Calculated properties

r²SCAN gives the (111) surface of Ba2CaPd3O6 (space group Fmmm) (ending in O over CaPdO) a filled surface states above valence top of 0.56 eV and a tensile surface stress averaged over directions of 0.9 N/m.